DFT results

DFT-PBEsol run on orthorhombic Al5Ti3 (space group #47), neutral Ti_Al (site 1 of 4), 32-atom simulation cell finished: average nearest-neighbor outward relaxation at the defect site = -0.013 Å, greatest distance moved by any host atom = 0.043 Å
DFT-PBEsol run on tetragonal titanium(III) nitride (space group #139), neutral V_Ti, biaxial ε∥ = +0.75% on (001), 54 atoms/cell finished: average nearest-neighbor outward relaxation at the defect site = 0.056 Å, greatest distance moved by any host atom = 0.075 Å
DFT-PBEsol run on InGaAsBi (space group R3m), neutral As-on-Bi antisite, 28-atom cell finished: average nearest-neighbor outward relaxation at the defect site = -0.198 Å, greatest distance moved by any host atom = 0.204 Å
DFT-PBEsol run on CdHgTe2 (space group P3m1), neutral Te vacancy (next to 1 Cd and 3 Hg), 36-atom cell finished: average nearest-neighbor outward relaxation at the defect site = -0.396 Å, greatest distance moved by any host atom = 0.850 Å
PBE+D3(BJ) run on trigonal ordered W0.25Mo0.75S1.5Se0.5 (space group #156), neutral V_S (site 4 of 6), 36-atom simulation cell finished: average nearest-neighbor outward relaxation at the defect site = -0.005 Å, greatest distance moved by any host atom = 0.082 Å
DFT-PBEsol run on trigonal ordered In0.25Ga0.5Al0.25As (space group #156), neutral V_As (next to 1 Al and 3 Ga), 32-atom simulation cell finished: average nearest-neighbor outward relaxation at the defect site = -0.131 Å, greatest distance moved by any host atom = 0.570 Å
PBE+D3(BJ) run on hexagonal ordered Mo0.5W0.5STe (space group #187), neutral V_Te, biaxial ε∥ = -0.75%, (0001) plane in the ordered lattice's basis, cell size 24 atoms finished: average nearest-neighbor outward relaxation at the defect site = -0.090 Å, greatest distance moved by any host atom = 0.126 Å
rev-vdW-DF2 run on trigonal MnSc2GeTe5 (space group #156), neutral V_Mn, 36-atom simulation cell finished: average nearest-neighbor outward relaxation at the defect site = -0.005 Å, greatest distance moved by any host atom = 0.253 Å
DFT-r2SCAN run on tetragonal Nb2TaTiC4 (space group #99), neutral V_C (next to 5 Nb and 1 Ti), 32-atom simulation cell finished: average nearest-neighbor outward relaxation at the defect site = 0.083 Å, greatest distance moved by any host atom = 0.099 Å
PBE+D3(BJ) run on orthorhombic ordered MoSe1.5Te0.5 (space group #31), neutral Te_Se (site 2 of 3), 24-atom simulation cell finished: average nearest-neighbor outward relaxation at the defect site = 0.045 Å, greatest distance moved by any host atom = 0.074 Å
DFT-PBEsol run on hexagonal AlInO3 (space group #194), neutral In_Al, 30-atom simulation cell finished: average nearest-neighbor outward relaxation at the defect site = 0.191 Å, greatest distance moved by any host atom = 0.211 Å
DFT-PBEsol run on monoclinic Ni5Pt4Fe3 (space group #10), neutral V_Pt, 24-atom simulation cell finished: average nearest-neighbor outward relaxation at the defect site = -0.059 Å, greatest distance moved by any host atom = 0.117 Å
DFT-PBE run on trigonal NbTi2CN2 (space group #156), neutral V_Nb, 24-atom simulation cell finished: average nearest-neighbor outward relaxation at the defect site = 0.037 Å, greatest distance moved by any host atom = 0.109 Å
DFT-PBEsol run on rhombohedral ordered Sn0.2Si0.8C (space group #160), neutral C_Si (site 3 of 4), 40-atom simulation cell finished: average nearest-neighbor outward relaxation at the defect site = -0.195 Å, greatest distance moved by any host atom = 0.255 Å
DFT-PBEsol run on orthorhombic MoHfAs2 (space group #44), neutral Mo_As (next to 2 Hf and 4 Mo), 36-atom simulation cell finished: average nearest-neighbor outward relaxation at the defect site = 0.027 Å, greatest distance moved by any host atom = 0.211 Å
DFT-PBEsol run on tetragonal SnCs2BrI5 (space group #107), neutral V_I (site 2 of 2), 36-atom simulation cell finished: average nearest-neighbor outward relaxation at the defect site = 0.240 Å, greatest distance moved by any host atom = 0.240 Å